Computed values

| crystal | symmetry | method | result |
|---|---|---|---|
| Ir4RhY2B4 | Fmmm | r2SCAN meta-GGA | mean Bader charge (Y) 1.81 e; mean Bader charge (Rh) -0.62 e; mean Bader charge (Ir) -0.76 e; mean Bader charge (B) 0.01 e |
| Ni3Zn2 | R-3m | r2SCAN meta-GGA | mean Bader charge (Ni) -0.16 e; mean Bader charge (Zn) 0.25 e |
| CuIn2Se3S | P1 | r²SCAN+rVV10 | mean Bader charge (Cu) 0.51 e; mean Bader charge (In) 1.14 e; mean Bader charge (Se) -0.65 e; mean Bader charge (S) -0.84 e |
| FrHgCmSe3 | Cmcm | r²SCAN+rVV10 | mean Bader charge (Fr) 0.82 e; mean Bader charge (Hg) 0.24 e; mean Bader charge (Cm) 1.78 e; mean Bader charge (Se) -0.95 e |